## Ag2InBS4 (space group I-4)
rSCAN results
remark: doubtful: it includes the strain energy of another functional's geometry
formation energy per atom: -0.46 eV per atom

## Mg3ZnS3Te (space group R3m)
TASK results
theoretical bandgap: 3.48 eV

## TiGeSi2O8 (space group Immm), (001) plane strained biaxially by -0.8%
MACE-MPA-0 (machine-learned potential) results
cell volume per atom: 8.9 Å3/atom

## YZrAs2 (space group C2/m)
r2SCAN+SOC results
D(E) averaged from about 0.4 eV below to about 0.4 eV above E_F: 0.396 states/eV per atom

## AgAl3 (space group Pmmm)
PBEsol results
bulk resistivity at room temperature: 5.9 μΩ-cm

## CaCuAsN (space group P4/nmm)
PBEsol results
formation energy per atom: -0.53 eV per atom

## RbInO2 (space group R-3m), uniaxial [0001] strain of +3%, laterally clamped
Hartree-Fock results
theoretical bandgap: 11.53 eV

## Sr2PtH4 (space group I4/mmm), (001) plane strained biaxially by -2%
PBEsol results
E_strained − E_unstrained: 3.911 meV atom⁻¹
avg. in-plane stress (+ = tension): -2.138 GPa